PBE+D3(BJ) gives a sheet of Sb₂Se₂SnTe₂ (bilayer, 180° twist, Te on top of Se) a binding energy per unit area between the two layers of 0.422 J/m^2.